Relaxed structures from a DFT study of N on O's site near the interface of amorphous Al2O3 on amorphous InGaZnO4

They can include metastable forms and reference structures, such as a clean host or a free molecule. Learned potentials proposed many of the starting structures, and made any amorphous part.

A periodic cell (Al104Ga40In40NO315Zn40, charge +1), relaxed in HSE06:
540
Lattice="11 11 0 -11 11 0 0 0 25.6374" pbc="T T T"
N 5.452 6.958 0.082
O -3.428 9.444 0.223
O 0.235 9.893 0.215
Ga -2.722 3.726 0.319
O 7.559 9.427 0.33
Ga -2.64 14.7 0.283
O 0.268 20.911 0.251
In 2.528 3.895 0.522
In 2.597 14.936 0.47
O -5.305 7.171 0.626
Zn -4.079 11.208 0.661
Zn 6.867 11.223 0.651
Zn -7.448 11.517 0.673
Zn 3.567 11.519 0.679
O -1.994 16.305 1.007
O -2.059 5.306 1.087
In -0.086 6.105 1.141
In -7.421 7.506 1.055
In 3.479 7.453 1.092
O 1.345 7.688 1.106
In -1.608 9.046 1.067
Ga -5.407 16.183 1.066
Ga 5.685 16.294 1.078
In -0.023 17.11 1.128
O 1.393 18.698 1.101
In -1.566 20.068 1.102
O -5.188 14.204 1.176
O 5.864 14.219 1.188
O 3.833 16.386 1.266
O 3.751 5.316 1.425
O -1.962 2.656 1.637
O -7.656 9.788 1.584
O 3.323 9.758 1.563
O -7.944 13.167 1.647
O 3.07 13.204 1.622
O -1.886 13.663 1.614
Zn 0.027 13.851 1.614
Zn -0.062 2.872 1.661
O 0.403 11.919 1.714
O 0.368 0.953 1.755
Zn -9.529 9.617 1.838
Zn 1.45 9.674 1.805
O 0.87 4.463 2.201
O 5.686 11.288 2.228
O 0.936 15.449 2.162
O -5.2 11.267 2.312
O -1.322 7.5 2.525
O -2.194 10.549 2.478
O -1.338 18.485 2.517
O 8.831 10.511 2.581
Ga -5.202 13.08 2.571
Ga 5.801 13.074 2.57
O -4.62 16.619 2.771
O -4.624 5.552 2.862
Zn -2.564 16.751 2.852
Zn -2.56 5.766 2.959
O 4.396 7.696 3.018
O -6.694 7.686 3.059
Ga -0.625 11.272 3.082
Ga 10.397 11.272 3.148
In 4.319 9.888 3.412
Ga -8.148 13 3.449
Ga 2.867 13.004 3.422
O 0.422 9.711 3.485
In -6.726 9.857 3.471
Zn -2.135 13.842 3.522
O 0.423 20.68 3.495
Zn -2.169 2.798 3.559
O 1.142 6.724 3.707
O 1.096 17.682 3.666
O 7.149 12.95 3.824
O -3.826 13.033 3.788
Ga -0.205 7.952 3.937
O 4.617 13.641 3.895
O -6.394 13.664 3.876
Zn -5.99 15.695 3.949
Ga 1.379 15.843 3.944
Ga -0.239 18.915 3.949
Ga 1.37 4.873 3.969
Zn 5.027 15.643 4.006
In -3.614 10.9 4.132
O -8.092 11.325 4.141
O 2.922 11.323 4.088
O -1.732 15.564 4.218
O -1.709 4.499 4.274
Zn 2.976 7.103 4.266
In -4.976 7.315 4.272
In 6.068 7.367 4.34
In 7.496 10.887 4.294
O 1.651 13.978 4.343
Zn 2.902 18.089 4.258
O 1.652 3 4.362
O -4.961 9.373 4.404
O 6.074 9.425 4.38
O -0.898 1.423 4.547
O -0.878 12.445 4.472
O 3.231 5.168 4.57
O 3.234 16.155 4.557
O -3.093 6.877 4.979
Zn -9.385 10.131 5.037
Zn 1.654 10.153 5.019
O -8.003 8.801 5.12
O 3.04 8.824 5.101
O -3.087 17.945 5.09
O -2.241 10.065 5.491
Ga -5.292 13.416 5.497
Ga 5.723 13.362 5.532
O -4.817 15.218 5.481
O 6.206 15.16 5.531
Zn 0.118 2.912 5.659
O -0.364 8.098 5.726
O 8.813 10.085 5.7
Zn 0.157 13.931 5.674
O -0.324 19.066 5.733
O 0.852 4.898 5.879
O -4.414 11.89 5.932
O 0.869 15.881 5.854
In -2.742 16.022 5.941
In -2.749 4.994 5.964
O 6.655 11.892 6.049
O -5.912 6.81 6.115
O 5.045 6.845 6.119
In 2.786 4.021 6.366
In 2.8 15.022 6.363
In -2.344 8.217 6.534
In -1.211 11.525 6.478
O -6.854 13.313 6.577
O 4.141 13.306 6.58
Zn 0.295 6.541 6.712
O -10.111 10.711 6.749
O 0.844 10.723 6.709
In 9.836 11.508 6.745
Zn 0.317 17.502 6.723
In -2.252 19.217 6.704
In -7.098 8.267 6.926
In 3.892 8.322 6.947
O -1.251 13.584 7.025
O -1.257 2.593 7.095
Zn -8.245 11.916 7.089
Zn 2.749 11.925 7.131
O 1.495 2.522 7.178
O 1.506 13.528 7.19
O -6.817 10.367 7.283
O 4.172 10.403 7.325
Zn -5.353 5.388 7.402
O -1.604 6.315 7.356
Zn -5.367 16.398 7.375
O -1.561 17.232 7.373
O 1.745 7.707 7.612
O 1.804 18.639 7.593
In -4.622 10.81 7.65
O -3.558 4.447 7.802
O -3.932 8.805 7.779
In 6.452 10.827 7.785
O -3.578 15.421 7.76
O 7.06 8.805 7.852
Ga 0.837 9.318 7.931
Ga 0.863 20.239 7.891
O 3.993 4.484 7.992
O 3.994 15.494 7.991
O -2.555 11.413 8.13
O 8.483 11.424 8.403
In -2.913 13.543 8.476
Ga -6.579 13.708 8.549
Ga 4.402 13.723 8.546
O -0.837 19.881 8.486
In 8.083 13.579 8.551
O -0.845 9.077 8.676
O -4.913 12.879 8.656
O 6.074 12.912 8.659
In 0.258 3.043 8.803
In 0.25 14.016 8.814
Zn -2.443 5.558 9.007
O -6.777 8.312 9.024
O 4.21 8.331 9.049
Zn -2.444 16.484 9.007
O -7.648 12.145 9.088
O 3.33 12.188 9.134
Ga -7.096 10.201 9.174
Ga 3.896 10.231 9.21
O -5.068 6.108 9.299
O 5.917 6.101 9.272
O -9.011 9.739 9.336
O 1.988 9.78 9.363
O -0.025 1.081 9.471
O -1.533 3.855 9.642
Zn 2.265 7.598 9.582
In -4.688 8.145 9.625
O -0.027 12.097 9.56
O -1.578 14.76 9.62
Zn 2.271 18.586 9.576
In 6.304 8.125 9.669
O -5.282 10.365 9.777
O 5.679 10.42 9.856
O 1.657 3.915 10.031
In -1.622 10.907 9.96
O 1.68 14.916 9.995
Zn -9.318 11.513 10.071
Ga -1.018 18.922 10.081
O -2.669 7.097 10.23
Ga -0.995 7.926 10.178
Zn 1.669 11.514 10.169
O -2.662 18.037 10.216
Ga 4.698 5.287 10.358
O 0.497 6.936 10.413
In 9.398 11.205 10.434
O -6.498 14.431 10.367
O 4.528 14.435 10.376
Ga 4.713 16.296 10.394
O 0.493 17.956 10.406
Zn -4.854 12.216 10.553
Zn 6.046 12.351 10.572
O -2.906 12.46 10.59
O 7.983 12.723 10.677
O 3.214 6.415 10.774
O 3.228 17.433 10.776
Ga 2.859 3.029 11.189
Ga 2.864 14.033 11.175
O -1.237 9.393 11.337
O -1.259 20.358 11.282
In 1.209 5.345 11.631
In 1.224 16.36 11.588
In -1.829 3.06 11.712
O -8.83 12.409 11.673
O 2.171 12.442 11.735
In -1.822 13.823 11.706
O -7.605 9.363 11.863
O 3.389 9.355 11.864
O 5.443 5.922 12.021
Zn -3.492 6.366 11.987
Ga -6.765 7.524 12.003
Ga 4.221 7.511 11.988
O -5.094 8.483 11.989
O 5.898 8.469 11.955
Zn -3.447 17.249 11.957
O -5.564 5.938 12.053
O -5.727 12.217 12.247
O -0.069 14.72 12.168
O -0.035 3.701 12.302
O 5.232 12.22 12.279
Zn -6.002 10.333 12.433
Zn 5.02 10.324 12.372
O -2.871 15.501 12.41
O -0.902 1.028 12.534
O 2.83 4.237 12.545
O -2.899 4.636 12.46
O 2.851 15.275 12.499
O -0.848 12.148 12.846
Ga 0.908 1.248 12.979
Ga -1.2 8.96 13.138
Ga 0.977 12.308 13.114
Ga -1.201 19.886 13.079
O -2.698 7.788 13.249
O -2.704 18.735 13.209
Ga -8.723 9.104 13.328
Zn 4.361 4.891 13.43
Ga 2.296 9.124 13.35
O 0.542 19.245 13.423
O 3.269 7.349 13.525
O 0.551 8.301 13.455
Zn 4.35 15.892 13.46
O 3.261 18.36 13.53
O 0.59 5.634 13.658
Ga -5.055 13.039 13.709
Ga 5.96 13.031 13.711
O 0.624 16.58 13.671
Ga 6.686 8.421 13.764
Ga -4.31 8.459 13.804
O -3.206 13.192 13.827
O 7.819 13.206 13.783
O -9.518 10.739 13.883
O 1.56 10.777 13.938
Al -0.001 14.986 13.915
O -5.119 14.845 14.034
O 5.879 14.83 14.035
Al 0.066 4.015 14.1
Al -3.26 4.093 14.095
O -4.758 10.204 14.101
O 6.264 10.174 14.073
Al -3.232 15.055 14.077
O 0.877 2.439 14.332
O 1.023 13.635 14.36
O 9.502 9.951 14.542
O -1.507 9.944 14.636
Al 0.651 6.998 14.675
Al 0.657 17.959 14.663
In -1.695 12.062 14.822
In 9.31 12.069 14.754
O -1.574 3.852 14.86
O -1.516 14.87 14.856
O -3.548 5.6 15.079
O -7.925 9.24 15.114
O 3.115 9.225 15.124
O -3.525 16.567 15.057
O 5.745 7.591 15.223
Al -7.364 7.521 15.343
Al 3.648 7.497 15.333
O -5.264 7.63 15.252
O 4.127 5.684 15.356
O 5.342 12.448 15.393
O -5.687 12.457 15.389
O 4.134 16.712 15.363
O -0.789 7.247 15.644
Al -9.103 10.442 15.628
O -0.804 18.235 15.59
Al 1.964 10.446 15.672
Al -4.816 10.945 15.7
Al 6.196 10.918 15.672
O 3.06 3.38 15.818
O 1.981 6.769 15.766
Al -5.169 16.663 15.825
O 1.975 17.768 15.769
Al -5.177 5.72 15.866
O 3.08 14.415 15.866
O 0.677 4.254 16.032
Al -1.182 19.976 16.009
Al 1.385 2.506 16.069
Al 2.454 5.035 16.08
Al -2.356 6.503 16.071
Al -1.166 8.982 16.105
Al 1.398 13.543 16.123
Al 2.487 16.063 16.141
Al -2.353 17.479 16.068
O 7.842 11.307 16.21
O -3.178 11.313 16.253
O -8.786 11.984 16.311
O 2.245 12.015 16.319
O 8.191 8.246 16.357
O -2.815 8.25 16.382
O 0.483 9.672 16.379
O -0.466 12.885 16.431
Al -6.416 13.756 16.425
Al 4.61 13.768 16.418
O 0.709 15.273 16.405
O 0.437 20.667 16.381
O -0.504 1.873 16.455
Al -1.205 3.57 16.668
Al -1.15 14.58 16.692
O 5.538 9.741 16.796
O -5.47 9.771 16.825
O -5.26 15.09 16.796
O 5.745 15.116 16.791
Al 6.51 8.2 16.922
Al -4.49 8.235 16.956
O -2.073 5.151 17.213
O -2.917 13.813 17.241
O 8.064 13.816 17.246
O -2.067 16.142 17.221
O -7.038 7.688 17.302
O 3.963 7.658 17.3
O -4.358 6.406 17.397
O -4.339 17.376 17.365
Al -3.722 4.334 17.633
Al -3.715 15.318 17.63
O -8.288 10.168 17.723
O 2.737 10.171 17.7
Al 4.193 9.304 17.842
Al -3.092 12.166 17.794
Al 7.907 12.152 17.761
O 2.512 5.197 17.853
Al -6.819 9.332 17.858
O -6.734 12.927 17.938
O 4.308 12.934 17.928
O 2.598 16.234 17.904
O 1.524 2.579 18.053
Al 0.988 9.581 18.081
Al -8.389 12.043 18.149
Al 2.646 12.058 18.148
O 1.536 13.535 18.119
Al 0.973 20.578 18.095
Al 2.721 6.866 18.32
Al 2.754 17.898 18.361
O -0.68 3.519 18.49
O -0.824 9.085 18.528
O -0.704 14.485 18.543
Al 1.128 15.325 18.505
Al -0.12 1.799 18.648
O 1.371 7.949 18.569
O 6.494 11.529 18.637
O 1.378 18.947 18.582
O -0.799 20.092 18.603
Al 1.168 4.295 18.667
O -4.255 8.514 18.735
O 6.717 8.478 18.709
O -4.515 11.578 18.673
Al -0.097 12.788 18.727
O -10.151 11.212 18.835
O -1.661 11.809 18.762
O 9.32 11.827 18.759
O 0.134 5.737 18.924
O 0.872 11.168 18.881
O 0.105 16.752 18.884
Al -3.795 17.775 19.143
Al -1.543 5.05 19.208
Al -3.792 6.799 19.159
Al -1.537 16.041 19.222
O -3.538 4.752 19.339
O -2.051 6.834 19.324
Al -0.305 7.435 19.27
O -3.551 15.735 19.348
O -2.066 17.826 19.346
Al -0.309 18.435 19.289
Al -5.916 12.522 19.485
Al 5.137 12.518 19.456
O 4.549 9.35 19.639
O -6.447 9.367 19.639
Al -1.51 10.291 19.648
Al 9.498 10.319 19.657
Al -4.621 9.993 19.8
Al 6.389 9.963 19.769
O 3.453 6.74 19.934
O -7.684 11.881 19.907
O 3.352 11.897 19.881
O 3.486 17.762 19.968
O 1.855 15.259 20.307
O 0.462 1.939 20.444
O 1.933 4.234 20.363
O -5.031 6.405 20.377
O 5.948 6.393 20.36
O 6.01 13.804 20.436
O -3 10.192 20.508
O 7.998 10.16 20.477
O 0.45 12.87 20.506
O -5.104 13.851 20.489
Al 4.848 7.771 20.712
Al -10.026 11.219 20.718
Al -6.143 7.78 20.753
O -8.965 9.759 20.85
Al 0.985 11.148 20.751
Al -4.841 15.648 20.803
Al 6.159 15.632 20.782
O -1.243 4.706 20.938
O 2.13 9.713 20.913
Al 3.784 10.514 20.925
O -5.433 11.381 20.893
O 5.582 11.356 20.874
O 0.09 7.476 20.998
Al -7.27 10.448 20.959
O -1.242 15.705 20.955
Al 2.95 16.463 21.027
O 0.094 18.467 21.019
Al 2.948 5.51 21.089
O -0.544 10.313 21.08
O -0.57 21.42 21.102
Al 1.32 14.014 21.44
Al 1.309 3.006 21.491
O -4.803 8.815 21.462
O 6.206 8.785 21.451
O 4.373 15.541 21.615
O 4.392 4.717 21.809
Al 0.024 5.781 21.797
Al 1.637 8.134 21.794
Al -4.44 12.684 21.814
Al 6.639 12.68 21.777
Al 0.079 16.759 21.803
Al 1.654 19.171 21.766
O -7.384 8.303 21.999
O 3.684 8.039 22.079
Al -3.41 9.636 22.13
Al 7.608 9.627 22.105
O 1.847 17.292 22.135
O 1.778 6.268 22.161
O -2.78 13.364 22.231
O 8.279 13.365 22.242
O -3.827 4.836 22.308
O -3.827 15.9 22.335
Al -2.129 4.205 22.399
Al -2.132 15.191 22.392
O -9.991 11.493 22.531
O 2.685 13.417 22.483
O -8.302 13.48 22.532
O 0.414 3.965 22.638
O 0.997 11.396 22.559
O 0.475 14.986 22.618
O 3.862 10.899 22.743
O -7.136 10.946 22.76
Al -0.413 10.205 22.872
Al 4.141 14.325 22.884
Al -0.385 21.27 22.877
O -1.965 9.063 22.987
O 9.062 9.098 22.985
O -3.995 11.129 23.015
O 7.058 11.136 22.97
Al -6.863 14.389 22.96
O -1.239 5.928 23.079
O 5.584 13.302 23.097
O -5.407 13.403 23.143
O -1.187 16.931 23.095
O 0.723 8.806 23.273
Al 2.459 11.822 23.308
Al -8.529 11.863 23.316
O 0.749 19.863 23.275
O -5.98 6.466 23.561
Al -6.858 7.933 23.62
Al -4.447 5.749 23.703
Al 4.135 8.095 23.73
Al -5.648 10.84 23.726
Al 5.389 10.974 23.657
Al -1.65 18.483 23.723
Al -1.743 7.449 23.755
Al -2.339 12.676 23.83
Al -4.309 16.727 23.813
Al 8.695 12.717 23.858
O -1.031 11.506 24.15
O -3.372 18.193 24.127
O -1.694 3.533 24.217
O -3.434 7.142 24.184
O -5.631 9.136 24.239
O 5.438 9.237 24.182
O 10.001 11.54 24.188
O -1.677 14.511 24.162
Al 0.089 3.914 24.333
O 5.111 6.587 24.258
Al 0.111 14.902 24.302
O 4.075 14.471 24.647
O -6.92 14.53 24.72
O 2.787 8.13 24.778
O 2.831 19.067 24.755
Al 0.993 8.388 25.014
O -8.865 11.537 24.971
O 2.146 11.511 24.969
Al -5.267 13.635 25.021
Al 5.718 13.666 25.025
Al 1.045 19.406 25.011
O -4.339 4.581 25.08
Al 6.616 8.285 25.098
O -4.264 15.504 25.078
O 0.991 5.119 25.22
O -0.769 7.642 25.227
Al -4.449 8.206 25.18
O -5.808 11.813 25.215
O 5.189 11.837 25.196
O -3.485 12.925 25.185
O 7.495 12.944 25.167
O 1.014 16.097 25.201
O -0.729 18.676 25.226
O 0.561 13.537 25.31
O 0.577 2.571 25.368
Al 0.434 0.741 25.523
Al 0.426 11.718 25.472
